{"compound": "oxygen vacancy in amorphous In–Ga–Zn–O (In:Ga:Zn = 2:1:1)", "system": "averaged over samples", "method": "HSE06", "remark": "a learned potential made the glass; not checked against measurements; the RPA puts such levels lower in energy", "depth of the thermodynamic transition level ε(+2/0) below the CBM, using the most stable site for each charge [eV]": -0.27}
{"compound": "wurtzite GaN", "space_group": "P6₃mc", "system": "nearest-neighbor V_Ga–Sc_Ga pair, M_tot = 3 μ_B at q = 0, M_tot = 2 μ_B at q = -1", "method": "HSE06 + one-dimensional multiphonon theory", "remark": "the spin is unsure; from an extrapolated curve; other routes probably dominate; such values missed their lab check badly, and real capture can be far faster", "hole capture cross section by direct multiphonon emission at 300 K for the defect in charge state -1 [cm²]": 4.9e-18, "hole capture cross section by direct multiphonon emission at 150 K for the defect in charge state -1 [cm²]": 5.2e-18, "hole capture cross section by direct multiphonon emission at 450 K for the defect in charge state -1 [cm²]": 7.5e-18, "direct multiphonon hole capture coefficient at 300 K for the defect in charge state -1 [cm³/s]": 5e-11, "apparent activation energy E_σ for hole capture at charge -1, from the cross-section near 300 K [eV]": 0.01}
{"compound": "gas-phase dissociation Hf(NH2)3(NMe2)⁺ → Hf(NH2)3⁺ + NMe2", "method": "ωB97M-V//ωB97X-D3(BJ)", "remark": "not checked against measurements", "ΔE_diss(0 K) [eV]": 2.62}
{"compound": "SiMe3(OMe) adsorbed on fluorinated monoclinic HfO2(-111), with 18.3 F per nm²", "system": "undissociated, 0.76 molecules/nm²", "method": "r2SCAN+rVV10", "remark": "the surface is metastable, as it has a lower form; a bond of the surface opens", "min. d(O–Hf), adsorbate O to surface Hf [Å]": 2.15, "largest-magnitude change in Si-O bond length on adsorption (signed) [Å]": 0.130, "largest-magnitude change in C-O bond length on adsorption (signed) [Å]": 0.060, "largest-magnitude change in Si-C bond length on adsorption (signed) [Å]": -0.024}
{"compound": "TiN(001)–amorphous HfO₂–TiN(001) junction with O added at an areal density of 5.2 nm⁻²", "system": "N atom (bonded to 6 Ti at 2.08 to 2.33 Å; 3.0 Å from the defect's centre; 2.1 Å into the electrode from the electrode's outer plane) at O on N's site (4.3 Å into the electrode from the electrode's outer plane) in a stack", "method": "PBEsol ΔSCF on r2SCAN geometries", "remark": "atoms' shifts narrowly missed their lab check; one small model of the interface; the stack has a lower, rebuilt form", "N 1s core-level binding energy referenced to E_F and calibrated against one experimental peak [eV]": 397.23, "shift in the nitrogen 1s binding energy from its average in the interior of the electrode in the structure without the defect [eV]": -0.27, "initial-state term of the N 1s XPS chemical shift, measured from the mean peak position within the electrode of the model without the defect [eV]": -0.22, "contribution of final-state effects to the nitrogen 1s XPS shift from the mean peak position inside the electrode of the defect-free system [eV]": -0.05}
{"compound": "diamond cubic Si", "system": "nearest-neighbor Zn_Si–As_Si pair, charge +1, spin 1, about C3v symmetry, nucleus: Si with 4 Si at 2.33 to 2.36 Å, 3.86 Å from the atom with the most spin, mean of 3 alike", "method": "DD-PBE0 on HSE06 geometries", "remark": "the ground state is unsure; probably depends on the cell's size; the isotropic part lacks core polarization", "isotropic HFCC of ²⁹Si [MHz]": 2.15, "axial component b of the ²⁹Si hyperfine tensor (A∥ = a + 2b) [MHz]": -0.80}
{"compound": "the reaction AlCl3* → AlCl2* + Cl* on Ir(111)", "method": "rev-vdW-DF2", "Al–Cl distance in the transition state, breaking bond [Å]": 2.67, "magnitude of the TS imaginary frequency with the slab atoms held fixed [cm⁻¹]": 106, "Bader charge on the adsorbate in the transition state (net) [e]": 0.39, "ZPE correction to the forward barrier [eV]": -0.02}
{"compound": "the gas-phase ligand exchange WCl6 + AlH3 → WHCl5 + AlH2Cl", "method": "ωB97M-V//ωB97X-D3(BJ)", "remark": "not checked against measurements; part of the path wasn't followed, so the barrier may be higher", "H(TS) − ΣH(isolated reactants) at 298 K for the singlet path [kJ mol⁻¹]": 9.9}
{"compound": "two-atom system of uncharged S and V in free space", "system": "lowest state identified, spin-unrestricted SCF", "method": "scalar-relativistic CCSD(T)", "remark": "unlike r2SCAN's", "number of excess majority-spin electrons at a distance of 0.2 Å": 1, "number of excess majority-spin electrons at a distance of 1.3 Å": 1, "number of excess majority-spin electrons at a distance of 1.4 Å": 1, "number of excess majority-spin electrons at a distance of 1.5 Å": 1}
{"compound": "the gas-phase dissociative ionization e⁻ + AlH3(PMe3) → AlH3 + PMe3⁺ + 2 e⁻", "method": "PBE0-D3(BJ)//ωB97X-D3(BJ)", "remark": "not checked against measurements", "thermodynamic threshold (T = 0 K) [eV]": 8.82}
{"compound": "non-crystalline InGaZnO₄", "system": "O atom (bonded to 1 In, 1 Ga and 2 Zn at 1.85 to 2.53 Å), defect-free quenched configuration #8", "method": "HSE06 on r2SCAN geometries", "remark": "such values missed their lab check; a learned potential made the glass", "nuclear quadrupole coupling constant C_Q of ¹⁷O [MHz]": -2.99}
{"compound": "two-atom system of uncharged Mg and Mn in free space", "system": "collision: head-on, energy: CM frame, electronic state: lowest found", "method": "scalar-relativistic Hartree-Fock", "remark": "not checked against measurements", "r_min at 1 eV [Å]": 2.543, "r_min at 3 eV [Å]": 2.077, "r_min at 10 eV [Å]": 1.579, "r_min at 30 eV [Å]": 1.205, "r_min at 100 eV [Å]": 0.904, "r_min at 300 eV [Å]": 0.642}
{"compound": "two-atom system of uncharged Be and As in free space", "system": "lowest-energy state found, μ > 0 for As(δ+) polarity", "method": "scalar-relativistic r2SCAN", "electric dipole moment μ(r = 0.35 Å) [D]": 3.88, "electric dipole moment μ(r = 0.4 Å) [D]": 3.38, "electric dipole moment μ(r = 0.45 Å) [D]": 2.02, "electric dipole moment μ(r = 0.5 Å) [D]": 1.19, "electric dipole moment μ(r = 0.6 Å) [D]": 0.85, "electric dipole moment μ(r = 0.7 Å) [D]": 0.87}
{"compound": "Ni(cyclo[CCHCHCHCH])Cp adsorbed on Al/Ni-terminated NiAl(110)", "method": "optB88-vdW//rev-vdW-DF2", "remark": "the same calculation in rev-vdW-DF2 missed its lab check", "formation energy, ΔE_form, using solid Ni, CH₄ gas and H₂ gas as references [eV]": 11.11}
{"compound": "two-atom system of uncharged S and Au in free space", "system": "collision: head-on, energy: CM frame, electronic state: lowest found", "method": "scalar-relativistic MP2", "remark": "not checked against measurements", "r_min at 1 eV [Å]": 1.713, "r_min at 3 eV [Å]": 1.644, "r_min at 10 eV [Å]": 1.499, "r_min at 30 eV [Å]": 1.305, "r_min at 100 eV [Å]": 1.059, "r_min at 300 eV [Å]": 0.836}
{"compound": "the gas-phase dissociative electron attachment e⁻ + MeCp → C5H4⁻ (SMILES [C]1C=CC=C1) + CH3", "system": "parent molecule: methylcyclopentadienyl radical", "method": "CCSD(T)//ωB97X-D3(BJ)", "remark": "not checked against measurements", "thermodynamic threshold (T = 0 K) [eV]": 2.72}
{"compound": "a-SiO₂ with OH coverage of 4.1 nm⁻²", "system": "surface O atom (bonded to Si, and to Mo of the adsorbate; accepting 2 H bonds from O; 0.4 Å below the adsorbate-free surface's top heavy atom) beside reacted Mo(NMe2)4 (turned into C8H25MoN4 (with H from the slab, on O)), adsorbed at an areal density of 0.69/nm²", "method": "r2SCAN+rVV10", "remark": "one small patch, and a learned potential made the glass; the surface is metastable, as it has a lower form; other products may be lower", "O–Si bond length [Å]": 1.59, "r(O_surf–Mo_ads) [Å]": 2.37, "minimum H···A hydrogen-bond distance with this atom as acceptor A and O as donor [Å]": 1.50}
{"compound": "amorphous phase of In-Ga-Zn-O with 2:1:3 cation stoichiometry", "system": "In atom (bonded to 5 O at 2.10 to 2.20 Å), defect-free quenched configuration #2", "method": "r2SCAN with semicore states", "remark": "such values missed their lab check, which had only other elements; a learned potential made the glass", "quadrupole coupling constant C_Q of ¹¹⁵In [MHz]": 277}
{"compound": "stack of α-In2Se3-type In2S3 (fourfold side up), α-In2Se3-type In2S3 (fourfold side down) and α-In2Se3-type In2S3 (fourfold side down) (bottom to top) in AcBbA BaAcB AbBcA stacking", "system": "stacking listed bottom to top, anions in uppercase", "method": "rev-vdW-DF2 with spin-orbit coupling", "remark": "not checked against measurements; rough, as the gap is nearly or fully closed", "layer 2 character of the conduction-band minimum (bottom layer = 1) [%]": 11, "layer 3 character of the conduction-band minimum (bottom layer = 1) [%]": 80}
{"compound": "AlWB MAB phase", "system": "r²SCAN geometry, c < a < b setting", "method": "r2SCAN + SOC", "ρλ along the a axis at constant λ [×10⁻¹⁶ Ω m²]": 15.8, "(ρ₀λ)_b, constant mean free path [×10⁻¹⁶ Ω m²]": 60.0, "product of bulk resistivity and electron mean free path for current along c, with constant mean free path [×10⁻¹⁶ Ω m²]": 27.0, "constant-mean-free-path ρλ (harmonic mean over the three principal axes) [×10⁻¹⁶ Ω m²]": 25.7}
{"compound": "gaseous Hf(OMe)4(NHMe2)", "system": "name: (dimethylamine)tetramethoxohafnium", "method": "PBE0-D3(BJ)//ωB97X-D3(BJ)", "remark": "not checked against measurements", "vertical ionization potential [eV]": 8.61}
{"compound": "gas-phase dissociative ionization e⁻ + ZnH(OEt) → Zn(OEt) + H⁺ + 2 e⁻", "method": "PBE0-D3(BJ)//ωB97X-D3(BJ)", "remark": "not checked against measurements", "thermodynamic threshold (T = 0 K) [eV]": 16.94}
{"compound": "decomposition of adsorbed COH to adsorbed OH and adsorbed atomic carbon on Al-terminated Al₃Ti(110)", "method": "rev-vdW-DF2", "C–O distance in the transition state, breaking bond [Å]": 1.87, "magnitude of the TS imaginary frequency with the slab atoms held fixed [cm⁻¹]": 348, "Bader charge on the adsorbate in the transition state (net) [e]": -2.49, "ZPE correction to the forward barrier [eV]": -0.03}
{"compound": "gaseous Pt(PF3)4", "method": "PBE0-D3(BJ)", "interatomic distance between the central platinum atom and the phosphorus atom of the ligand [Å]": 2.226, "IAO charge on the central Pt [e]": 0.20, "net Bader charge on the Pt center [e]": -0.49}